Computed values

Compound, Symmetry, System, Method, Result
ordered Sn0.4Ge0.6Te, #12, -, PBEsol, a-axis lattice constant 14.25 Å; unit-cell edge length b 4.277 Å; unit-cell edge length c 10.49 Å; mass density 6.526 g/cc; average nearest-neighbor distance 2.982 Å; lattice parameter β (conventional cell) 119.5 degrees
Sn3S4Se2, -, "sheet, +1.5% in-plane uniaxial strain perpendicular to the shortest lattice vector", HSE06@PBE, calculated E_gap 1.59 eV